Simulation summary

Crystal	Symmetry	System	Method	net magnetization [Bohr magnetons per atom]
FeBi₂	I4/mcm, #140	spins 90° spiral	DFT (PBEsol)	0.00